DFT results

We ran r2SCAN+rVV10 on Tl2Te5O13 (P-1) and found that its bulk modulus is 45 GPa.
When Gd7O26Ti8 (P1) is calculated with r2SCAN+U, the volume is 13 Å³ per atom.
We ran PBEsol on antiperovskite Cr3GaN (Pm-3m) and found that its density is 7.40 g/cm³, its energy above competing phases is 14 meV/atom and its states at Fermi level is 1.02 per eV per atom.
We ran r²SCAN on TiNb4C4 (C2) and found that its magnetic moment is 0.0 μB per atom.